Calculated properties

rev-vdW-DF2 predicts that additional F adatom on Mo(321) already carrying 10.8 F atoms/nm² (slab cell with a surface area of 1.11 nm²) has a Bader net charge Q$_{ads}$ of -0.65 e, a Δφ on adsorption of 0.23 eV and a highest harmonic wavenumber of the adsorbate of 432 1/cm. ωB97X-D3(BJ) gives gaseous Hf(NMe2)3(OMe)⁺ (doublet, cation of: tris(dimethylamido)(methoxo)hafnium) a shortest center-to-ligand Hf-N distance of 2.001 Å, a longest centre–ligand distance r$_{max}$(Hf–N) of 2.239 Å, an internuclear separation R(Hf–O) of 1.909 Å, a smallest N–Hf–N bond angle of 99 °, a ∠(N–Hf–N)_max of 116 ° and a smallest N–Hf–O valence angle of 105 °. transition-state theory on rev-vdW-DF2//r2SCAN+rVV10 predicts that ethanethiol adsorbed on methylated a-SiO$_2$ representing SiOCH, with surface densities of 2.8 nm⁻² for Si-CH$_3$ and 1.4 nm⁻² for OH (lateral cell area 1.45 nm², under 10 Pa of gas) (remark: not checked against measurements; one patch of a glass that a learned potential made; the slab may have a lower form) has a log₁₀ of the equilibrium fractional surface coverage of the undissociated molecule at 250 °C, reactions excluded of -6.8. ωB97M-V//ωB97X-D3(BJ) predicts that the gas-phase dissociative ionization e⁻ + MoCp(NO) → MoCp + NO⁺ + 2 e⁻ (remark: not checked against measurements; a ground state's spin is unsure; spin-contaminated) has a thermodynamic threshold energy at 0 K of 12.47 eV. DD-PBE0 on HSE06 geometries gives Mg on In's site in bixbyite In2O3 [Ia-3] (charge 0, spin 1/2, on the In site with 6 O at a mean 2.19 Å, about C2 symmetry, nucleus: Mg with 6 O at 2.09 to 2.17 Å, part of the defect, 2.09 Å from the atom with the most spin) (remark: a lower, rearranged state exists; the sign means little, as η is near 1) a C$_Q$(²⁵Mg) of 4.01 MHz. r2SCAN+rVV10 gives atomic H adsorbed on Si(100)-(2×1), with one NH2 and one H on each dimer, and every NH2 on the same side of the row (θ = 0.85 nm⁻²) (remark: a self-trapped state could be lower; the gap nearly closes, so it's sensitive to the cell and method) a sum of the net atomic Bader charges over the adsorbate of 0.43 e, a vacuum-level change caused by the adsorbate of -1.02 eV and an adsorbate magnetic moment, Hirshfeld spin analysis, magnitude of 0.00 μB. GGA-PBEsol predicts that titanium at the coincidence-lattice interface between Mo(110) and the Si-terminated (111) face of cubic 3C-SiC (one solute per 0.84 nm² of interface, lattice-matched at 6:5 surface cells with a 19.5° twist, mismatch strain of 2.3% and 0.2% taken up by SiC) (remark: the same calculation in r2SCAN missed its lab check; an idealized interface, with no sites tried inside the SiC; includes a transfer of charge that parted faces wouldn't have) has a free-surface minus interface segregation energy per solute atom (Rice-Wang, negative = embrittling), with the solute on the SiC fracture surface of 0.65 eV. ωB97M-V//r2SCAN+rVV10 predicts that the reaction N-H* + Ru(EtCp)2 → N-Ru(EtCp)* + EtCpH (Ru(EtCp)2 = bis(ethylcyclopentadienyl)ruthenium) at a full inhibitor layer of butylamine (bound by BuNH2 → C4H11N*; 1.7 per nm²), less one molecule per cell, on NH$_2$/NH-terminated amorphous Si$_3$N$_4$ (4.3 NH$_2$/nm², 4.3 NH/nm²) (in-plane cell area 1.16 nm²) (remark: not checked against measurements; an unconfirmed saddle; its edge-sharing tetrahedra may be unusually reactive; one patch of a glass that a learned potential made; the slab has a lower form) has a TS energy relative to separated reactants of 1.95 eV, an activation barrier relative to the adsorbed state of 3.14 eV and a change in transition-state energy on inhibition, inhibited minus uninhibited, most favourable site on each surface of -0.04 eV. rev-vdW-DF2 predicts that Co(acac) adsorbed on Co(0001) (acac: acetylacetonate) has a shortest Co_ads–Co_surf distance of 2.20 Å, a nearest-neighbour C_ads–Co_surf distance of 2.01 Å, a nearest-neighbour O_ads–Co_surf distance of 1.99 Å, a length of the longest C-C bond within the adsorbed species of 1.51 Å, a maximum C-O bond length within the adsorbate of 1.36 Å and a Co–O bond distance in the adsorbate of 1.84 Å. ωB97M-V//ωB97X-D3(BJ) gives the gas-phase dissociation CoH → Co + H (remark: not checked against measurements; the double hybrid and the other functionals disagree) a dissociation energy at 0 K of 2.83 eV. HSE06 on r2SCAN geometries predicts that a Zn atom (bonded to 4 O at 1.91 to 2.14 Å) in amorphous 1:2:1 indium-gallium-zinc oxide (no defects, quench #4) (remark: such values missed their lab check; a learned potential made the glass; the sign means little, as η is near 1) has a ⁶⁷Zn quadrupole coupling C_Q (eQV_zz/h) of -24.3 MHz. LAK on r2SCAN geometries gives an O atom (bonded to 3 In and 1 Zn at 2.05 to 2.45 Å) in InGaZnO$_4$ quenched into the amorphous state at 270 K ps⁻¹ (no defects, quench #6) (remark: such values missed their lab check; a learned potential made the glass) a nuclear quadrupole coupling constant C_Q of ¹⁷O of 2.22 MHz.